First-principles data

When Cd2Zn3S3Se2 (R3m) is calculated with DFT-PBE, the lattice parameter a is 4.050 Å, the length of lattice vector c is 50.32 Å, the mass density is 4.704 g/cm3 and the mean nearest-neighbor separation is 2.436 Å. We ran PBE+D3(BJ) on MoSTe (P3m1) and found that its lattice parameter a is 3.320 Å, its length of lattice vector c is 25.72 Å, its mass density is 6.915 g/cm3, its mean nearest-neighbor separation is 2.539 Å, its d_min(S–first shell) is 2.414 Å and its longest S–X distance (X = first-shell neighbor) is 2.438 Å. As measured, unstrained Ge2Bi2Te5 (trigonal, P-3m1) has a density of 7.244 g/cm³ (calculated from lattice parameters). When Ge2Bi2Te5 (Cm) (-3% uniaxial strain along [010]) is calculated with DFT-PBEsol, the lattice parameter a is 13.62 Å, the b-axis length is 5.915 Å, the length of lattice vector c is 9.583 Å, the mass density is 7.252 g/cm3, the mean nearest-neighbor separation is 2.856 Å and the d_min(Te–first shell) is 2.742 Å. When Zr3SiO8 (P2/m) is calculated with DFT-PBEsol, the lattice parameter a is 4.673 Å, the b-axis length is 3.141 Å, the length of lattice vector c is 9.423 Å, the mass density is 5.161 g/cm3, the mean nearest-neighbor separation is 1.956 Å and the interaxial angle β in the conventional cell is 91.49 °.